First-principles data

| formula | space group | system | theory | remark | result |
|---|---|---|---|---|---|
| Sr2Pd2Zn3 | C2/m | (010) surface, 10.3 Å film | MACE-MPA-0 (machine-learned potential) | - | γ<sub>surf</sub> 0.8 J/m² |
| InGaAl3As5 | Cm | neutral Cu interstitial, 30-atom cell, from the pure elements | PBEsol | - | formation enthalpy 1.8 eV |
| AlBN<sub>2</sub> | P-4m2, #115 | (100)-oriented surface, 12.6 Å film | LDA | - | theoretical bandgap 2.2 eV |
| KSnH | Ama2, #40 | (100)-oriented surface, 14.0 Å film | SCAN | - | IP 2.9 eV |
| Ga2PSb | - | (010) film, about 7 Å thick ({11-20} on the underlying hexagonal axes) | LDA | doubtful | N(E) within ~0.2 eV of E<sub>F</sub> 0.374 states/eV per atom |
| In<sub>2</sub>Au<sub>4</sub>SbBi | I4/mmm, #139 | neutral Au antisite on the Sb site, 32-atom cell | r2SCAN | - | N(E) within ~0.4 eV of E<sub>F</sub> 0.397 states/eV per atom |
| MoCo<sub>2</sub> | P6<sub>3</sub>/mmc, #194 | - | PBEsol | - | bulk modulus 299 GPa |
| Cs<sub>2</sub>AuH<sub>5</sub> | I4mm, #107 | (100)-oriented surface, 9.3 Å film | HSE06 | - | IP 3.6 eV |
| SrIrCoB<sub>2</sub> | I-4m2, #119 | (100)-oriented surface, 3.7 Å film | r2SCAN | - | theoretical bandgap 0.0 eV |
| Sc<sub>4</sub>Ir<sub>7</sub>Ge<sub>6</sub> | Im-3m, #229 | Ti replacing Sc, 1 in 8 | r2SCAN+SOC | - | energy of substitution 1.2 eV |
| Rh<sub>3</sub>Co<sub>7</sub> | Amm2, #38 | - | PBEsol | - | N(E) within ~0.2 eV of E<sub>F</sub> 1.130 states/eV per atom; degree of spin polarisation around E<sub>F</sub> -17.48 %; max. atomic spin moment m<sub>s</sub> 1.793 μB |
| CaNi<sub>4</sub>Sb<sub>2</sub> | P4<sub>2</sub>/mnm, #136 | - | r2SCAN-L | doubtful: it includes the strain energy of another functional's geometry | heat of formation -0.3 eV/atom |
| Fe<sub>3</sub>Pd<sub>4</sub>Ni<sub>2</sub> | C2/m, #12 | - | OFR2 | - | N(E) within ~0.4 eV of E<sub>F</sub> 0.817 states/eV per atom; degree of spin polarisation around E<sub>F</sub> -63.46 %; max. atomic spin moment m<sub>s</sub> 3.195 μB |
| Cd2Zn4S3Te3 | P3m1 | - | HSE06 | - | theoretical widest DOS gap near the Fermi level E<sub>F</sub> 0.805 eV; theoretical E<sub>LUMO</sub> − E<sub>HOMO</sub> 0.805 eV |
| Al3N2As | P63mc | neutral H interstitial, 48-atom cell, from the pure elements | rev-vdW-DF2 | doubtful: it includes the strain energy of another functional's geometry | formation enthalpy 0.5 eV |
| HfCl<sub>2</sub>Br<sub>2</sub> | P2/c, #13 | - | r2SCAN+D3(BJ) | doubtful: two programs disagree under rev-vdW-DF2 | V/N 30 Å^3/atom |